DFT results

Within r2SCAN, GaN (wurtzite), In content 8.33% of cation sites ((0001) epitaxial film, +1% biaxial strain, alloy modeled by one Ga₄₄In₄N₄₈ SQS) (remark: not checked against measurements) is found to have a kt^2 of 2.3 %.
Within HSE06, wurtzite GaN with Mg on 25% of the cation sites and Sn on 25% of the cation sites (stress-free, one quasi-random Ga24Mg12Sn12N48 cell) (remark: not checked against measurements) is found to have a kt^2 of 4.6 %.
Within HSE06, Al₀.₇₅Sc₀.₂₅N (wurtzite), In content 8.33% of cation sites (unstressed, disorder represented by a single Al₃₂Sc₁₂In₄N₄₈ quasirandom cell) (remark: the same calculation in r2SCAN+rVV10 missed its lab check) is found to have a kt^2 of 13.9 %.
Within r2SCAN, GaN (wurtzite), Sr content 4.17% and Si content 4.17% of cation sites (unstressed, disorder represented by a single Ga₄₄Sr₂Si₂N₄₈ quasirandom cell) (remark: not checked against measurements) is found to have a kt^2 of 1.4 %.